Computed values

Q: What does HSE06 hybrid DFT give for TaNa3S4(1 0 0) surface (space group No. 121) (12.3 Å film)?
A: The E_vac − E_VBM is 5.98 eV.